DFT results

hybrid DFT (HSE06) run on interstitial H near the interface of amorphous Al2O3 on β-Ga2O3(-201), 0.2 Å into the β-Ga2O3 from interface 1, bonded to 1 O at charge +1, bonded to 3 Al at charge -1 (remark: one site in one model; one charge is only metastable; this method missed its lab check; includes rebonding) finished: vertical level above valence band of β-Ga2O3 (charge 0 to +1) = 1.66 eV, reorganization energy in the final charge state, q = 0 → +1 = 4.24 eV, 1D configuration coordinate offset ΔQ, charge states +1/0 = 4.5 amu^½ Å